Crystal  Symmetry  Theory  Remark  ΔH_mix relative to Ti4SiN2 (Cmcm) and Ti4SiC2 (Cmcm) [meV atom⁻¹]
Ti8Si2CN3  Cm  vdW-DF3-opt2  doubtful: it includes the strain energy of another functional's geometry  -6.568